fluorinated α-Al2O3(0001), with 5.1 terminal F and 5.1 bridging F per nm², recoil ejection of F from the surface, PKA: outermost F with 1 F–Al bond to the surface, E_PKA = 8.106 eV, direction: outward normal, cell: 1.37 nm², temperature: 0 K, one trajectory
functional: r²SCAN molecular dynamics
force pulling the F atom back toward the surface at 6.21 fs: 4.83 eV/Å
force pulling the F atom back toward the surface at 13.74 fs: 3.93 eV/Å
force pulling the F atom back toward the surface at 21.71 fs: 2.67 eV/Å
force pulling the F atom back toward the surface at 34.32 fs: 1.44 eV/Å
force pulling the F atom back toward the surface at 50.98 fs: 0.66 eV/Å
force pulling the F atom back toward the surface at 68.98 fs: 0.32 eV/Å

Ta–Tl pair (neutral atoms, isolated), CM-frame energies, classical scattering off the repulsive wall of the lowest electronic state found
functional: scalar-relativistic PBE0
remark: not checked against measurements
diffusion cross-section Q⁽¹⁾ at E = 100 eV: 5.85 Å²
diffusion cross-section Q⁽¹⁾ at E = 300 eV: 3.81 Å²
diffusion cross-section Q⁽¹⁾ at E = 1000 eV: 2.26 Å²
diffusion cross-section Q⁽¹⁾ at E = 3000 eV: 1.32 Å²

the reaction HCOOH* → CHOH* + O* on Mo(110) precovered with 7.1 F per nm², 1.12 nm² cell
functional: r²SCAN+rVV10//rev-vdW-DF2
remark: the same calculation in rev-vdW-DF2 missed its lab check on clean surfaces' barriers; the barrier may be too high, as the path starts above the reactants' lowest state; the layer rearranges into a higher form than its reference, and a lower one may exist
change in transition-state energy from the clean surface, with both energies relative to the gas: 0.29 eV

gas-phase dissociation InH2(iPr) → InH2 + iPr
functional: PBE0-D3(BJ)//ωB97X-D3(BJ)
remark: not checked against measurements
bond dissociation energy (BDE) at 0 K: 2.15 eV